DFT results

crystal & space group & system & functional & surface energy per unit area [J/m²] \\
\hline
CdGeN2 & P3m1 & (11-20) surface, 6.6 Å film & PBEsol & 0.71 \\